Calculated properties

silver zinc bismuth oxide AgZnBiO4 [No. 82]
functional: MACE-MPA-0 (machine-learned potential)
remark: doubtful: it relaxed to a cell whose proportions differ from the given one's by over 8%
lowest zone-center optical phonon frequency (negative if imaginary): 52.81 cm-1

chalcopyrite zinc silicon phosphide, -3% [110] uniaxial strain
functional: PBEsol
lowest zone-center optical phonon frequency (negative if imaginary): 98.52 cm-1

N2S3O2 [No. 15], 4 GPa
functional: HSE06+D3(BJ)
lowest zone-center optical phonon frequency (negative if imaginary): 51.23 cm-1

Sr2CN2BrI [No. 8], lattice fixed to that of Ba2CN2BrI
functional: r2SCAN
lowest zone-center optical phonon frequency (negative if imaginary): 49.44 cm-1
ε∞ (isotropic average): 3.026
n_avg (long-wavelength limit, mean over directions): 1.739